Compound  Space group  Case  Theory  Surface energy γ [J m⁻²]
Al5 Ga4(100) surface  Cmmm  Ga2Al-terminated, with 3 Al beneath  DFT (r2SCAN)  0.70